Computed values

formula & space group & case & theory & remark & result \\
\hline
V₂TiMoO₈ & Immm & - & CHGNet 0.3.0 (machine-learned potential) & - & bulk modulus B$_{0}$ 184 GPa \\
ordered Cd₀.₂₅Zn₀.₇₅Se & Cm & B on the Zn site (site 1 of 3), substitution level 1/12 & DFT-LDA & doubtful: it includes the strain energy of another functional's geometry & substitution energy E$_{sub}$ 3.0 eV \\
cubic Ra$_{2}$TlTaO$_{6}$ (110) & Fm$\bar{3}$m & thickness t = 9.0 Å & HSE12s & - & theoretical band gap 1.9 eV \\
tetragonal CeIr$_{2}$Sn$_{2}$ (100) & P4/nmm & thickness t = 6.6 Å & PBEsol+SOC & doubtful & net magnetic moment μ 0.1 μB per atom \\
tetragonal FeCo$_{2}$Pt$_{3}$Ni$_{2}$ & P4mm & Au-on-Co substitution ($\mathrm{Au_{Co}}$) (next to 4 Co and 8 Pt), doped with 25% gold & r2SCAN meta-GGA & - & density of electronic states g(E) within roughly 0.4 eV on either side of the Fermi level 0.750 states/eV per atom; spin polarisation of the electronic states near the Fermi level -56.80 %; net spin magnetization integrated over the cell 17.66 μB; maximum atom-resolved spin moment 3.074 μB \\
tetragonal KNaMg$_{2}$P$_{2}$ & P4mm & neutral vacant Mg site ($\mathrm{Va_{Mg}}$), 24-atom supercell, referenced to the pure elements & r2SCAN meta-GGA & - & defect formation enthalpy ΔH$_{f}$ 3.7 eV \\
triclinic InHS & P$\bar{1}$ & - & r2SCAN+D3(BJ) & - & theoretical width of the largest electronic gap close to E$_{F}$ 1.768 eV; theoretical energy of the lowest unoccupied state relative to the highest occupied state 1.768 eV \\
trigonal Al$_{4}$N$_{2}$PAs (11$\bar{2}$0) & P3m1 & thickness t = 8.8 Å & SevenNet-l3i5 (machine-learned potential) & - & surface energy per unit area 0.1 J/m² \\